Calculated properties

Task: estimate the r²SCAN result for B substituting for Ga (B_Ga) in wurtzite gallium(III) nitride (charge +1, C3v symmetry, local vibrational mode: the 2nd highest of 6, mostly of atoms other than the defect's B).
Answer: normalized kinetic energy distribution (KED) weight in the mode for a neighboring N atom 1.54 Å away from the defect's B 0.32, mode kinetic energy fraction on N at 1.53 Å from the defect B atom (higher value of 2 such neighbors) 0.31 and fractional contribution to the mode's kinetic energy from the smaller contributor of 2 nitrogen atoms 1.53 Å from the defect's boron 0.30

Task: estimate the r²SCAN result for substitutional In adjacent to substitutional C (In_Ge–C_Ge) in diamond-cubic germanium (at the measured lattice, charge -1, C3v symmetry, local vibrational mode: the 2nd highest of 2, mainly a stretch of In-C).
Answer: fraction of the mode's kinetic energy localized on the defect's C atom 0.95, normalized kinetic energy distribution (KED) weight in the mode for a neighboring In atom 2.28 Å away from the defect's C 0.02 and angle of the mode eigenvector to a ⟨111⟩ axis at the defect's carbon atom 0 degrees

Task: estimate the r²SCAN result for the N interstitial adjacent to As substituting for Si (Nᵢ–As_Si) in 4H-silicon carbide (P6₃mc) (4H polytype, charge 0, C1 symmetry, local vibrational mode: the highest of 2, an asymmetric C-N-Si stretch).
Answer: fraction of the mode's kinetic energy localized on the defect's N atom 0.64, kinetic energy fraction of the mode localized on a C neighbor at 1.42 Å from the defect N 0.29, kinetic energy fraction of the mode localized on a Si neighbor at 1.65 Å from the defect N 0.05 and polar angle θ of the displacement relative to c (defect N) 68 degrees